Calculated properties

Q: What does r2SCAN give for Be2C (Fm-3m)?
A: The Be–C nearest-neighbor distance is 1.87 Å.

Task: estimate the r2SCAN result for InAuO2 (R-3m) (300 K).
Answer: a-axis lattice thermal conductivity 21 W m-1 K-1, lattice thermal conductivity along [010] 21 W m-1 K-1 and lattice thermal conductivity along the c axis 36 W m-1 K-1

Task: estimate the HSE06 + spin-orbit coupling result for Nb2Li6O7 (P-1).
Answer: intrinsic electrical conductivity in the most conductive direction divided by the relaxation time at 900 K 0.0089 ×10¹⁸ per Ω m s, undoped conductivity-to-relaxation-time ratio in the second most conductive principal direction at 900 K 0.0028 ×10¹⁸ per Ω m s and electrical conductivity divided by relaxation time (undoped, third-best conducting axis, 900 K) 0.0019 ×10¹⁸ per Ω m s

Q: What does r2SCAN+U give for CaMnB2O6 (R-3) (600 K)?
A: The lattice thermal conductivity is 6.6 W m-1 K-1, the lattice thermal conductivity κ_pure of isotopically pure material is 6.7 W m-1 K-1, the polycrystalline lattice thermal conductivity (100 nm grain size) is 5.2 W m-1 K-1, the thermal diffusivity due to phonons is 1.9 mm²/s, the isochoric volumetric heat capacity is 3.48 MJ/(m³ K) and the anharmonic phonon linewidth as a percentage of phonon frequency (weighted by heat capacity) is 2.1.

Task: estimate the r2SCAN + spin-orbit coupling result for holes in CaThBr6 (Pmma).
Answer: Seebeck coefficient at 900 K and a carrier concentration of 1e+18 cm⁻³ 669 uV/K, Seebeck coefficient at 900 K and a carrier concentration of 1e+19 cm⁻³ 471 uV/K, Seebeck coefficient at 900 K and a carrier concentration of 1e+20 cm⁻³ 275 uV/K and Seebeck coefficient at 900 K and a carrier concentration of 1e+21 cm⁻³ 100 uV/K

Task: estimate the r2SCAN result for Si7C (P-43m).
Answer: vibrational Helmholtz energy A_vib at 50 K 69 meV atom⁻¹, vibrational Helmholtz energy A_vib at 100 K 69 meV atom⁻¹, vibrational Helmholtz energy A_vib at 200 K 62 meV atom⁻¹, vibrational Helmholtz energy A_vib at 298 K 48 meV atom⁻¹, vibrational Helmholtz energy A_vib at 600 K -29 meV atom⁻¹ and vibrational Helmholtz energy A_vib at 1000 K -187 meV atom⁻¹

Task: estimate the r2SCAN+U result for MnSn2O6 (P42/mnm) (at 300 K).
Answer: ω at 50% κph accumulation 85 cm⁻¹ and ω at 90% κph accumulation 204 cm⁻¹

Q: What does r2SCAN give for AlCuSiSe4 (I-4) (300 K)?
A: The median heat-carrier MFP is 120 nm, the median group velocity of heat-carrying phonons is 2.4 km/s and the median heat-carrier lifetime is 50 ps.

Q: What does r2SCAN and r2SCAN+rVV10 give for W2MoS6 (P3m1) (remark: signs depend on the cell's orientation)?
A: The electro-optic coefficient r51 is 0.04 pm/V, the electro-optic coefficient r22 is 0.03 pm/V, the electro-optic coefficient r33 is -0.02 pm/V and the electro-optic coefficient r13 is 0.02 pm/V.

Q: What does r2SCAN and r2SCAN+rVV10 give for Ba2PCl (R-3m)?
A: The ε_inf is 5.12, the ionic dielectric constant is 8.79, the RI is 2.26, the birefringence Δn is 0.220, the reflectivity below the band gap is 0.150 and the electronic polarisability is 19.2 Å³ per formula unit.

Task: estimate the r2SCAN+U result for MnBa4Sb3O12 (Im-3m) (remark: may be too low, without LO-TO splitting).
Answer: highest lattice vibrational frequency 630 cm⁻¹

Q: What does r2SCAN + spin-orbit coupling give for holes in Ba2La2ZnW2O12 (R-3) (remark: The holes are so heavy that they may hop rather than move in bands, which the calculation assumes)?
A: The peak relaxation-time-normalized power factor at 300 K is 12 ×10¹⁰ W/(m K² s), the peak relaxation-time-normalized power factor at 600 K is 15 ×10¹⁰ W/(m K² s) and the peak relaxation-time-normalized power factor at 900 K is 13 ×10¹⁰ W/(m K² s).

Q: What does r2SCAN+rVV10 give for SeO2 (P212121) (at 300 K)?
A: The ω at 50% κph accumulation is 49 cm⁻¹ and the ω at 90% κph accumulation is 349 cm⁻¹.

Task: estimate the r2SCAN result for TaKB2O6 (Pmn21).
Answer: computed minimum direct energy gap 4.48 eV and bandgap calculated with spin–orbit coupling (SOC) 4.18 eV

Q: What does r2SCAN give for SnZn2SiP4 (I-4)?
A: The electron Fröhlich coupling constant is 0.207, the Eb (electron polaron) is 9.1 meV, the polaron effective mass m*p (electron) is 0.44 m₀, the αh is 0.209, the E_bind of the hole polaron is 9.2 meV and the average ħω_LO is 44 meV.

Q: What does r2SCAN+U give for CoMgGe2O6 (P-1) (600 K)?
A: The wavenumber below which modes carry 50% of the heat in a polycrystal with 100 nm grains is 89 cm⁻¹ and the wavenumber below which modes carry 90% of the heat in a polycrystal with 100 nm grains is 236 cm⁻¹.